DFT results

Crystal, Space group, System, Method, Result
Si3Ge2Sn, P3m1, "-2.4% strain along [0001], no Poisson relaxation", HSE06 hybrid DFT, mean nearest-neighbour (NN) spacing 2.400 angstrom; shortest Si–neighbor distance in the first coordination shell 2.349 angstrom; maximum first-shell bond length around silicon 2.552 angstrom
Li4HF3, Pm-3m, +0.75% shear strain between [110] and [001], r2SCAN meta-GGA, mean nearest-neighbour (NN) spacing 1.999 angstrom; shortest Li–neighbor distance in the first coordination shell 1.999 angstrom; maximum first-shell bond length around lithium 1.999 angstrom
Pb2Hg3Te5, I-4m2, constrained to the Cd2Hg3Te5 lattice, r2SCAN meta-GGA, mean nearest-neighbour (NN) spacing 2.797 angstrom; mean Pb-site bond distance (CN = 4) 3.005 angstrom
In4As2PSb, I-4, +2% biaxial (001) strain at constant perpendicular cell length, r2SCAN meta-GGA, mean nearest-neighbour (NN) spacing 2.667 angstrom; shortest In–neighbor distance in the first coordination shell 2.625 angstrom; maximum first-shell bond length around indium 2.828 angstrom
CaAgCu, P4/nmm, constrained to the CaMgCu lattice, r2SCAN meta-GGA, mean nearest-neighbour (NN) spacing 2.840 angstrom; mean Ag-site bond distance (CN = 8) 2.850 angstrom
InAl3As2Sb2, R3m, on the lattice of InAl3P2Sb2, r2SCAN meta-GGA, mean nearest-neighbour (NN) spacing 2.507 angstrom; mean As-site bond distance (CN = 4) 2.521 angstrom
ZrVC, C2/m, constrained to the ZrTiC lattice, r2SCAN meta-GGA, mean nearest-neighbour (NN) spacing 2.140 angstrom; mean V-site bond distance (CN = 3) 2.052 angstrom
alpha′-Ag3In, -, shear strain of +2.25% between the [001] and [110] directions, r2SCAN meta-GGA, mean nearest-neighbour (NN) spacing 2.938 angstrom; shortest In–neighbor distance in the first coordination shell 2.938 angstrom; maximum first-shell bond length around indium 2.985 angstrom